DFT results

Calculations on OPrSbZn [P4/nmm] with TPSSh yield a calculated largest energy gap near the Fermi level of 0.651 eV, a calculated occupied-unoccupied gap of 0.651 eV and a maximum local spin moment of 1.883 μ_B.
With HSE06, we obtain for HfSe3 [P2_1/m] a calculated largest energy gap near the Fermi level of 0.975 eV and a calculated occupied-unoccupied gap of 0.975 eV. Experimentally, it has an optical gap of 1.02 eV (ZrSe3 type, diffuse reflectance spectroscopy).
Calculations on Ba incorporated on the Mg sublattice in C2Mg [P4_2/mnm] (site fraction 1/8) with r²SCAN+rVV10 yield a calculated largest energy gap near the Fermi level of 2.400 eV and a calculated occupied-unoccupied gap of 2.400 eV.
Calculations on AlFeLa2O6 [I4/m] with HSE06 (remark: not the ground state) yield a calculated largest energy gap near the Fermi level of 3.589 eV, a calculated occupied-unoccupied gap of 3.589 eV and a maximum local spin moment of 4.152 μ_B.